First-principles data

| Formula | Symmetry | Case | Method | Remark | Free-to-bound emission linewidth at 300 K (electron capture in charge state -1) [eV] |
|---|---|---|---|---|---|
| Ca2Zr3O8 | C2/m | Ca vacancy | r²SCAN with HSE06 band edges | further charges may be stable | 0.76 |